Cs6LiGa4NbS12 [C2], (310) surface; r²SCAN; surface formation energy: 0.14 J/m2
orthorhombic inverse perovskite Sr$_{3}$SiO(100) surface; r²SCAN+rVV10; surface formation energy: 0.76 J/m2
BaMg$_{2}$Al$_{2}$N$_{4}$ (barium magnesium aluminum nitride) [P4/m], (110)-oriented surface, another cut of the same face; r²SCAN; surface formation energy: 1.73 J/m2
LuHfTaN$_{4}$ (lutetium hafnium tantalum nitride) [Cmc2$_{1}$], (110)-oriented surface; r²SCAN; surface formation energy: 1.71 J/m2
cubic perovskite SrTaO$_{3}$(211) surface [Pm-3m]; r²SCAN; surface formation energy: 1.24 J/m2
La$_{2}$O$_{3}$ (lanthanum oxide) [Pbcn], (001)-oriented surface; r²SCAN; surface formation energy: 0.92 J/m2
Sc-Sn compound ScSn$_{2}$ [P6$_{2}$22], (20-21)-oriented surface; r²SCAN; surface formation energy: 0.85 J/m2
BiMg$_{8}$RhSn$_{14}$O$_{40}$(001) surface [Pm]; r²SCAN; surface formation energy: 1.01 J/m2
LaBiSe (lanthanum bismuth selenide) [P4/nmm], (111)-oriented surface; r²SCAN+rVV10; surface formation energy: 0.69 J/m2
Mn$_{2}$Ni$_{3}$Si (manganese nickel silicide) [P6$_{3}$/mmc], (10-10)-oriented surface; r²SCAN; surface formation energy: 2.18 J/m2
V$_{2}$Si$_{2}$O$_{8}$(OH)$_{2}$·H$_{2}$O(001) surface [P-1]; r²SCAN+U+rVV10; surface formation energy: 0.18 J/m2
Ca$_{2}$B$_{2}$S$_{5}$(010) surface [C2/c]; r²SCAN; surface formation energy: 0.43 J/m2